Relaxed structures from a DFT study of N on S's site at the S core of the 30° Shockley partial in ZnS (F-43m)

They can include metastable forms and reference structures, such as a clean host or a free molecule. Learned potentials proposed many of the starting structures, and made any amorphous part.

The defect in the dipole's cell (NS287Zn288, charge -1), relaxed in r2SCAN:
576
Lattice="20.4859 -18.6917 0.9476 19.2474 18.6917 -1.1336 0 0 15.2456" pbc="T T T"
Zn 12.669 9.682 -0.463
Zn 25.906 9.765 -0.528
S 12.693 12.031 -0.451
S 25.911 12.088 -0.482
S 21.546 5.835 -0.38
Zn 17.075 6.543 -0.373
Zn 23.737 6.63 -0.442
S 17.086 8.892 -0.4
S 23.714 8.96 -0.447
Zn 19.287 9.693 -0.397
S 19.311 12.032 -0.37
Zn 14.906 12.804 -0.377
Zn 21.511 12.833 -0.401
S 21.554 15.168 -0.334
Zn 17.175 15.94 -0.286
Zn 17.588 -2.746 0.095
Zn 24.205 -2.724 0.088
S 15.425 -3.555 0.176
S 28.766 -3.423 0.182
Zn 12.651 0.176 0.244
Zn 15.461 -5.868 0.26
Zn 28.746 -5.788 0.288
S 13.285 -6.686 0.375
Zn 8.873 -5.823 0.56
S 8.875 -3.506 0.649
Zn 31.016 -2.745 0.57
Zn 11.038 -2.557 0.608
S 35.447 -3.547 0.656
Zn 4.508 -2.716 0.74
Zn 29.245 0.621 0.723
S 4.596 -0.381 0.841
S 37.791 -0.411 0.775
S 31.282 -0.43 0.935
Zn 9.227 0.235 0.859
Zn 2.427 0.413 0.909
Zn 35.604 0.378 0.85
S 35.749 2.713 1.013
Zn 4.829 3.525 1.081
Zn 31.44 3.566 1.14
S 9.324 2.627 1.158
S 31.442 5.883 1.199
Zn 7.117 6.611 1.228
N 10.994 -0.624 1.271
S 29.248 2.856 1.331
Zn 11.549 3.392 1.436
S 11.553 5.754 1.399
Zn 27.018 6.679 1.36
S 13.774 8.888 1.448
S 27.003 8.994 1.372
Zn 24.803 12.849 1.429
Zn 24.902 3.525 1.51
S 18.228 5.813 1.537
S 24.843 5.855 1.461
Zn 13.766 6.535 1.48
Zn 20.426 6.598 1.524
S 20.405 8.933 1.507
Zn 15.98 9.676 1.502
Zn 22.603 9.724 1.464
S 16.008 12.019 1.526
S 22.606 12.055 1.497
Zn 18.213 12.813 1.539
S 16.105 2.687 1.587
S 22.727 2.724 1.605
Zn 18.298 3.478 1.609
S 18.266 15.152 1.611
Zn 20.47 15.959 1.581
S 27.357 -0.352 1.699
S 20.722 -0.399 1.814
Zn 16.379 0.372 1.791
Zn 22.892 0.396 1.774
S 14.264 -0.492 1.859
S 23.091 -15.944 2.028
S 18.7 -3.515 2.014
S 25.366 -3.472 2.012
Zn 20.885 -2.727 1.976
Zn 27.578 -2.67 2.037
Zn 18.699 -15.178 2.075
S 18.764 -12.843 2.141
S 25.376 -12.826 2.106
Zn 20.967 -12.052 2.101
S 20.989 -9.715 2.124
Zn 23.195 -8.932 2.117
S 23.191 -6.593 2.083
Zn 18.755 -5.843 2.098
Zn 25.4 -5.814 2.111
Zn 14.348 -2.8 2.098
Zn 14.397 -12.064 2.232
S 27.624 -9.729 2.177
Zn 16.584 -8.958 2.182
S 16.567 -6.634 2.17
S 29.851 -6.605 2.215
S 14.391 -9.746 2.271
Zn 29.838 -8.964 2.268
Zn 12.178 -5.974 2.292
S 12.22 -3.688 2.264
Zn 9.963 -8.956 2.403
S 9.954 -6.641 2.448
Zn 32.076 -5.871 2.401
S 32.118 -3.528 2.492
Zn 7.751 -2.735 2.548
S 5.56 -3.518 2.638
Zn 34.343 -2.755 2.566
S 7.784 -0.409 2.632
Zn 38.887 0.393 2.686
S 1.333 -0.392 2.81
S 34.496 -0.415 2.752
Zn 5.657 0.429 2.76
Zn 32.316 0.416 2.873
Zn 34.675 3.51 2.932
S 5.933 2.75 2.988
S 32.477 2.74 3.045
Zn 8.202 3.445 3.037
S 11.063 -0.578 3.067
S 8.222 5.8 3.135
Zn 30.335 6.648 3.12
Zn 28.144 3.582 3.247
S 28.13 5.906 3.245
S 10.455 8.915 3.24
Zn 10.445 6.553 3.287
Zn 12.67 9.677 3.347
Zn 25.902 9.766 3.286
S 25.906 12.088 3.324
S 12.774 2.647 3.378
S 25.996 2.748 3.424
S 14.906 5.795 3.401
S 21.545 5.835 3.432
Zn 17.109 6.576 3.439
Zn 23.737 6.626 3.372
S 17.096 8.916 3.412
S 23.712 8.957 3.364
Zn 19.298 9.705 3.415
S 12.697 12.025 3.359
S 19.312 12.041 3.442
Zn 14.909 12.802 3.432
Zn 21.513 12.837 3.41
S 19.431 2.715 3.531
Zn 14.968 3.453 3.475
Zn 21.618 3.503 3.506
S 21.548 15.171 3.48
Zn 17.178 15.938 3.526
Zn 26.192 0.431 3.564
S 17.443 -0.407 3.742
S 24.016 -0.386 3.681
Zn 13.124 0.327 3.682
Zn 19.612 0.387 3.708
Zn 21.992 -15.163 3.937
S 22.01 -3.495 3.897
Zn 17.592 -2.732 3.915
Zn 24.212 -2.714 3.898
S 19.787 -15.962 3.974
S 22.064 -12.826 4.004
Zn 24.275 -12.045 4.009
S 24.306 -9.703 4.026
Zn 19.882 -8.943 4.034
S 19.867 -6.61 4.01
S 26.531 -6.582 4.029
Zn 22.066 -5.829 3.985
S 15.427 -3.543 4.024
S 28.757 -3.425 3.996
S 15.476 -12.85 4.134
Zn 17.672 -12.061 4.058
S 17.683 -9.73 4.088
Zn 26.521 -8.931 4.072
Zn 15.457 -5.864 4.082
Zn 28.745 -5.787 4.098
Zn 11.081 -2.795 4.058
Zn 13.287 -8.988 4.193
S 13.278 -6.676 4.209
S 11.075 -9.724 4.295
Zn 8.865 -5.832 4.362
S 8.874 -3.508 4.415
Zn 30.991 -2.707 4.389
S 35.452 -3.549 4.461
Zn 8.968 0.359 4.464
Zn 4.499 -2.713 4.557
S 37.802 -0.413 4.591
S 4.578 -0.378 4.657
S 31.15 -0.378 4.742
Zn 2.412 0.415 4.73
Zn 35.622 0.381 4.65
S 35.753 2.715 4.826
S 9.355 2.634 4.943
Zn 4.827 3.53 4.891
Zn 31.428 3.572 4.971
S 31.439 5.89 5.017
Zn 7.119 6.608 5.03
S 29.23 2.871 5.157
Zn 11.609 3.37 5.247
S 11.561 5.745 5.206
Zn 27.022 6.678 5.154
S 27.008 8.997 5.177
Zn 24.811 12.865 5.239
Zn 24.906 3.522 5.34
S 24.847 5.853 5.274
Zn 13.769 6.546 5.296
Zn 20.433 6.603 5.338
S 13.776 8.897 5.262
S 20.411 8.938 5.318
Zn 15.983 9.684 5.315
Zn 22.608 9.731 5.275
S 16.009 12.027 5.34
S 22.614 12.063 5.306
S 16.111 2.703 5.406
S 22.728 2.723 5.42
Zn 18.305 3.482 5.427
S 18.236 5.819 5.35
Zn 18.215 12.818 5.353
S 18.268 15.156 5.427
Zn 20.473 15.96 5.399
S 27.229 -0.403 5.507
S 20.715 -0.395 5.629
Zn 16.29 0.371 5.612
Zn 22.896 0.394 5.575
S 14.113 -0.409 5.665
Zn 29.268 0.628 5.71
S 23.089 -15.942 5.837
S 18.689 -3.504 5.839
S 25.347 -3.49 5.828
Zn 20.88 -2.724 5.794
Zn 18.701 -15.177 5.889
S 25.376 -12.823 5.914
Zn 20.967 -12.052 5.917
S 20.989 -9.716 5.938
Zn 23.194 -8.936 5.931
S 23.186 -6.599 5.898
Zn 18.749 -5.834 5.916
Zn 25.394 -5.827 5.924
Zn 14.266 -2.737 5.886
Zn 27.56 -2.71 5.855
S 18.765 -12.843 5.956
S 27.626 -9.731 5.982
Zn 16.582 -8.946 6.002
S 16.558 -6.62 5.997
S 29.854 -6.604 6.024
S 12.102 -3.537 6.029
Zn 14.393 -12.051 6.053
S 14.387 -9.729 6.1
Zn 29.84 -8.962 6.078
Zn 12.154 -5.847 6.089
Zn 9.968 -8.939 6.208
Zn 32.079 -5.87 6.205
S 9.954 -6.621 6.252
S 32.127 -3.527 6.283
Zn 7.798 -2.694 6.344
S 5.594 -3.501 6.436
Zn 34.356 -2.764 6.374
S 7.864 -0.373 6.412
S 34.533 -0.427 6.549
Zn 5.713 0.413 6.546
Zn 38.89 0.391 6.51
S 1.34 -0.392 6.639
Zn 32.364 0.368 6.637
Zn 34.673 3.511 6.743
S 5.943 2.746 6.785
S 32.484 2.714 6.85
Zn 8.206 3.443 6.841
S 8.226 5.804 6.933
Zn 30.34 6.676 6.933
S 10.458 8.918 7.049
Zn 28.148 3.655 7.074
S 28.126 5.956 7.061
Zn 10.45 6.555 7.093
Zn 25.902 9.756 7.096
S 25.895 12.077 7.135
S 12.769 2.678 7.21
S 26.013 2.738 7.242
S 14.909 5.805 7.214
S 21.546 5.832 7.245
Zn 23.736 6.626 7.183
S 17.101 8.922 7.223
S 23.71 8.956 7.176
Zn 12.671 9.686 7.16
Zn 19.303 9.709 7.226
S 12.695 12.034 7.172
Zn 14.909 12.807 7.248
Zn 21.522 12.842 7.221
S 19.423 2.713 7.348
Zn 14.966 3.464 7.294
Zn 21.611 3.498 7.319
Zn 17.112 6.582 7.251
S 19.321 12.046 7.252
S 21.571 15.177 7.289
Zn 17.179 15.941 7.343
S 10.945 -0.529 7.437
Zn 26.146 0.396 7.423
S 23.98 -0.397 7.507
Zn 19.574 0.382 7.513
S 17.388 -0.395 7.554
Zn 12.999 0.358 7.607
Zn 21.996 -15.165 7.75
S 22.001 -3.499 7.712
Zn 17.545 -2.722 7.725
Zn 24.203 -2.723 7.716
S 19.79 -15.964 7.786
S 22.069 -12.828 7.816
Zn 24.279 -12.045 7.822
S 24.31 -9.704 7.837
Zn 19.881 -8.942 7.847
S 19.863 -6.61 7.823
S 26.535 -6.582 7.839
Zn 22.063 -5.832 7.799
S 15.357 -3.495 7.821
S 28.768 -3.424 7.805
S 15.475 -12.847 7.948
Zn 17.672 -12.059 7.871
S 17.683 -9.727 7.902
Zn 26.525 -8.931 7.879
Zn 15.429 -5.822 7.893
Zn 28.749 -5.788 7.911
Zn 13.273 -8.921 8.003
S 13.236 -6.598 8.017
Zn 11.026 -2.719 7.993
S 11.075 -9.697 8.107
Zn 8.851 -5.845 8.172
S 8.841 -3.534 8.229
Zn 31.018 -2.744 8.193
S 35.45 -3.544 8.282
Zn 29.247 0.628 8.349
Zn 4.529 -2.71 8.361
S 37.797 -0.411 8.412
Zn 9.096 0.375 8.377
S 4.639 -0.373 8.47
Zn 2.46 0.409 8.542
Zn 35.609 0.377 8.478
S 31.28 -0.429 8.559
S 35.754 2.712 8.637
Zn 4.838 3.524 8.694
S 9.32 2.7 8.774
Zn 31.441 3.578 8.764
S 31.442 5.898 8.823
Zn 7.122 6.614 8.83
S 29.25 2.864 8.954
S 11.56 5.768 9.022
Zn 27.019 6.684 8.984
S 27.006 9.001 8.996
Zn 11.574 3.396 9.066
Zn 24.897 3.524 9.134
S 24.843 5.855 9.086
Zn 13.77 6.551 9.111
S 13.779 8.903 9.074
S 20.41 8.938 9.13
Zn 15.986 9.685 9.127
Zn 22.608 9.732 9.088
S 22.616 12.064 9.12
Zn 24.814 12.867 9.053
S 16.1 2.704 9.226
S 22.72 2.722 9.232
Zn 18.295 3.481 9.245
S 18.233 5.818 9.163
Zn 20.43 6.602 9.15
S 16.016 12.028 9.15
Zn 18.222 12.82 9.164
S 18.283 15.158 9.236
Zn 20.492 15.961 9.208
S 27.359 -0.351 9.32
S 20.685 -0.398 9.435
Zn 22.864 0.392 9.395
Zn 16.271 0.374 9.465
S 23.101 -15.946 9.645
S 18.664 -3.501 9.638
S 25.369 -3.474 9.635
Zn 20.858 -2.726 9.6
S 14.093 -0.393 9.561
Zn 18.705 -15.181 9.702
S 25.383 -12.827 9.723
Zn 20.973 -12.055 9.728
S 20.996 -9.718 9.746
Zn 23.201 -8.935 9.742
S 23.197 -6.596 9.706
Zn 18.736 -5.83 9.722
Zn 25.405 -5.816 9.734
Zn 14.24 -2.716 9.735
Zn 27.58 -2.669 9.659
S 18.771 -12.846 9.765
S 27.628 -9.726 9.79
Zn 16.574 -8.931 9.807
S 16.54 -6.603 9.796
S 29.855 -6.605 9.837
Zn 14.39 -12.028 9.858
S 14.375 -9.702 9.9
Zn 29.844 -8.964 9.89
Zn 12.133 -5.806 9.941
S 12.063 -3.489 9.941
Zn 9.966 -8.932 10.026
Zn 32.079 -5.87 10.025
S 9.945 -6.616 10.069
S 32.119 -3.528 10.115
Zn 34.345 -2.754 10.191
Zn 7.815 -2.713 10.167
S 5.602 -3.497 10.256
S 7.939 -0.38 10.266
Zn 38.917 0.389 10.316
S 1.372 -0.391 10.449
S 34.495 -0.415 10.375
Zn 5.768 0.411 10.376
Zn 32.316 0.418 10.495
S 5.94 2.748 10.599
Zn 34.676 3.513 10.55
S 32.478 2.743 10.665
Zn 8.179 3.498 10.656
Zn 30.336 6.666 10.743
S 8.218 5.843 10.75
Zn 28.144 3.588 10.87
S 28.133 5.913 10.869
Zn 10.451 6.558 10.916
S 10.459 8.921 10.866
Zn 25.897 9.761 10.91
S 12.731 2.654 11.022
S 25.997 2.75 11.045
S 14.898 5.792 11.028
Zn 23.732 6.622 10.996
S 17.098 8.916 11.036
S 23.708 8.954 10.989
Zn 12.673 9.68 10.975
Zn 19.3 9.707 11.038
S 12.7 12.028 10.984
S 25.894 12.08 10.951
Zn 21.524 12.844 11.035
Zn 14.931 3.444 11.109
Zn 21.607 3.497 11.133
S 21.541 5.83 11.059
Zn 17.101 6.573 11.063
S 19.322 12.045 11.066
Zn 14.912 12.803 11.057
S 21.579 15.179 11.104
Zn 17.183 15.938 11.147
Zn 26.189 0.432 11.181
S 19.419 2.71 11.164
S 24.013 -0.388 11.291
Zn 19.567 0.379 11.333
S 17.386 -0.399 11.387
S 22.007 -3.498 11.507
Zn 17.536 -2.725 11.54
Zn 24.209 -2.716 11.516
Zn 12.976 0.333 11.498
S 19.801 -15.965 11.596
Zn 22.009 -15.171 11.561
S 22.074 -12.832 11.627
Zn 24.287 -12.052 11.634
S 24.312 -9.709 11.649
S 19.867 -6.612 11.619
Zn 22.066 -5.831 11.602
S 15.351 -3.498 11.647
S 28.758 -3.426 11.617
S 15.477 -12.847 11.744
Zn 17.675 -12.06 11.674
S 17.686 -9.729 11.697
Zn 19.884 -8.944 11.65
Zn 26.527 -8.936 11.692
S 26.534 -6.586 11.65
Zn 15.422 -5.821 11.708
Zn 28.747 -5.788 11.72
Zn 13.266 -8.914 11.816
S 13.227 -6.589 11.848
S 11.072 -9.704 11.919
Zn 11.031 -2.721 11.934
Zn 8.851 -5.847 11.994
Zn 30.991 -2.707 12.011
S 8.844 -3.537 12.063
S 35.456 -3.548 12.084
Zn 4.54 -2.705 12.182
S 37.806 -0.413 12.207
Zn 9.011 0.403 12.216
S 11.053 -0.499 12.344
S 4.684 -0.369 12.302
Zn 35.626 0.38 12.269
S 31.149 -0.378 12.362
Zn 2.492 0.404 12.359
S 35.757 2.714 12.442
Zn 4.845 3.516 12.517
S 9.269 2.723 12.579
Zn 31.427 3.571 12.591
S 31.438 5.889 12.635
Zn 7.121 6.611 12.664
S 29.229 2.869 12.777
S 11.55 5.737 12.84
Zn 27.022 6.681 12.777
S 27.009 8.999 12.802
Zn 11.534 3.348 12.886
S 24.847 5.854 12.896
Zn 13.757 6.529 12.927
S 13.774 8.885 12.888
S 20.406 8.934 12.942
Zn 15.979 9.676 12.94
Zn 22.604 9.73 12.9
S 22.616 12.063 12.934
Zn 24.815 12.868 12.871
S 16.081 2.682 13.036
S 22.73 2.722 13.041
Zn 24.907 3.523 12.962
S 18.223 5.808 12.975
Zn 20.42 6.597 12.963
S 16.01 12.021 12.963
Zn 18.215 12.814 12.975
S 18.271 15.153 13.047
Zn 20.478 15.959 13.014
S 27.226 -0.405 13.124
Zn 18.274 3.47 13.056
S 20.726 -0.4 13.227
Zn 22.903 0.393 13.187
Zn 16.256 0.345 13.31
Zn 29.266 0.625 13.331
S 18.691 -3.514 13.43
S 25.347 -3.492 13.446
Zn 20.878 -2.729 13.402
S 23.107 -15.949 13.462
Zn 18.707 -15.179 13.508
S 25.384 -12.832 13.541
Zn 20.971 -12.055 13.535
S 23.187 -6.602 13.515
Zn 18.75 -5.841 13.523
Zn 25.395 -5.83 13.544
Zn 27.559 -2.711 13.474
S 14.099 -0.397 13.5
S 18.768 -12.845 13.572
S 20.991 -9.72 13.555
S 27.626 -9.727 13.611
Zn 16.583 -8.953 13.608
Zn 23.196 -8.94 13.551
S 16.56 -6.629 13.586
S 29.853 -6.602 13.648
Zn 14.244 -2.701 13.57
Zn 14.393 -12.056 13.659
S 14.389 -9.736 13.687
Zn 29.84 -8.96 13.702
Zn 9.969 -8.934 13.839
Zn 32.079 -5.869 13.829
Zn 12.142 -5.803 13.798
S 9.953 -6.617 13.888
S 12.081 -3.498 13.881
S 32.126 -3.526 13.906
Zn 34.356 -2.764 13.994
Zn 7.822 -2.705 13.997
S 5.608 -3.497 14.078
Zn 38.896 0.391 14.121
S 1.347 -0.393 14.24
S 7.974 -0.382 14.18
S 34.532 -0.427 14.166
Zn 5.797 0.402 14.245
Zn 32.363 0.365 14.256
S 5.941 2.742 14.429
Zn 34.673 3.504 14.359
S 32.483 2.711 14.468
Zn 8.191 3.457 14.512
S 8.219 5.816 14.579
Zn 30.338 6.66 14.555
Zn 28.149 3.649 14.695
S 28.124 5.949 14.683
Zn 10.443 6.557 14.718
S 10.455 8.919 14.675
S 12.658 2.524 14.849
S 14.873 5.731 14.838
S 26.014 2.736 14.862
Zn 14.871 3.359 14.914
Zn 21.616 3.502 14.938
Zn 26.149 0.394 15.043
S 19.432 2.712 14.964
S 23.986 -0.397 15.122
Zn 19.638 0.386 15.128
S 17.482 -0.421 15.164
S 22.004 -3.501 15.323
S 19.793 -15.964 15.408
Zn 22.001 -15.167 15.369
S 22.068 -12.83 15.438
Zn 24.28 -12.048 15.444
S 19.864 -6.614 15.434
Zn 22.064 -5.834 15.415
Zn 17.672 -12.065 15.486
S 17.683 -9.734 15.511
S 24.308 -9.706 15.461
Zn 19.881 -8.946 15.463
Zn 26.523 -8.932 15.507
S 26.532 -6.582 15.464
S 15.475 -12.856 15.556
Zn 13.289 -8.993 15.61
S 11.076 -9.715 15.729
